Within r2SCAN (CP2K, on a learned potential's structure, mesh ang: 28, transmission mesh ang: 130), the Ru(101̄1) GB with O_i at site 1 is found to have a specific resistance of 0.825 fΩ m².

Within r2SCAN (CP2K, on a learned potential's structure, f shell: True, mesh ang: 36, transmission mesh ang: 180), W Σ3(111) with F_i at GB site 1 is found to have a specific resistance of 1.528 fΩ m².

Within r2SCAN (CP2K, on a learned potential's structure, f shell: True, mesh ang: 28, transmission mesh ang: 130), a Σ13(134) boundary in copper decorated with oxygen at interstitial void 1 is found to have a specific resistance of 0.549 fΩ m².

Within r2SCAN (CP2K, on a learned potential's structure, mesh ang: 29, transmission mesh ang: 130), a Σ27(115) grain boundary in Cu, second form, with S in hole 3 is found to have a specific resistance of 0.658 fΩ m².

a (101̄1) Ru GB with C solute occupying the substitutional site with more free volume was studied in r2SCAN (CP2K, on a learned potential's structure, mesh ang: 28, transmission mesh ang: 130), where its specific resistance equals 0.85 fΩ m².

a Σ9(114) grain boundary in Mo, second form was studied in r2SCAN (CP2K, on a learned potential's structure, mesh ang: 28, transmission mesh ang: 130), where its specific resistance equals 0.951 fΩ m².

a Σ5(310) grain boundary in Mo with S at interstitial site 3 (2-fold supercell) was studied in LDA (CP2K, on a learned potential's structure, grid ry: 600, mesh ang: 28, transmission mesh ang: 130), where its specific resistance equals 0.875 fΩ m².

Within LDA (CP2K, on a learned potential's structure, transmission mesh ang: 130), a Σ = 3 (111) boundary in molybdenum with C_Mo at the site of small free volume is found to have a specific resistance of 1.172 fΩ m².

a Σ5(310) grain boundary in Cu with its roomy atom taken out, in a 2-fold cell was studied in LDA (SIESTA, on a learned potential's structure, basis: double-ζ polarised, mesh ang: 28, transmission mesh ang: 130), where its specific resistance equals 0.253 fΩ m².

Within r2SCAN (our DFT code, on a learned potential's structure), Ir Σ11(113) with C_i at GB site 1 is found to have a specific resistance of 0.502 fΩ m².

Within LDA (CP2K, on a learned potential's structure, mesh ang: 28, transmission mesh ang: 130), the Ru (202̄1) grain boundary is found to have a specific resistance of 0.481 fΩ m².

Within r2SCAN (our DFT code, on a learned potential's structure), a Σ19 grain boundary on the (331) plane of iridium with nitrogen in interstitial hole 1 is found to have a specific resistance of 0.742 fΩ m².

Within LDA (SIESTA, on a learned potential's structure, single-ζ), a Σ19(331) Cu grain boundary with C at interstitial site 2 and S at the loose substitutional site is found to have a specific resistance of 1.854 fΩ m².

a Σ17(530) grain boundary in Mo with O at interstitial site 1 was studied in LDA (SIESTA, on a learned potential's structure, basis: double-ζ polarised, mesh ang: 28, transmission mesh ang: 130), where its specific resistance equals 0.872 fΩ m².

Within r2SCAN (our DFT code, on a learned potential's structure), a Σ5(310) boundary in Cu with co-segregated C (interstitial positions 1 and 3) and O (small-volume substitutional position) is found to have a specific resistance of 1.232 fΩ m².

the Mo Σ5(310) GB with interstitial C (site 1) and S substituting for Mo at both the large- and small-volume sites in the 3× supercell was studied in LDA (CP2K, on a learned potential's structure, mesh ang: 28, transmission mesh ang: 130), where its specific resistance equals 1.117 fΩ m².

a Σ3(111) grain boundary in Rh with F for its roomy atom and F for its tight atom, in a 3-fold cell was studied in LDA (CP2K, on a learned potential's structure), where its specific resistance equals 0.693 fΩ m².

the copper Σ5(210) boundary with an interstitial carbon impurity at site #2 was studied in LDA (SIESTA, on a learned potential's structure, single-ζ), where its specific resistance equals 0.942 fΩ m².